Simulation summary

amorphous InGaZnO4, O atom (bonded to 1 In, 1 Ga and 2 Zn; 3.08 Å from the defect) at interstitial H (charge -1; as H on metal; nearest metals Zn at 1.7 Å, Zn at 1.8 Å, Ga at 3.0 Å, Ga at 3.0 Å and Zn at 3.2 Å) by r²SCAN (remark: such values missed their lab check; a learned potential made the glass; usually not the lowest form at this charge; the sign means little, as η is near 1) → ¹⁷O C_Q -2.80 MHz, electric field gradient asymmetry parameter 0.95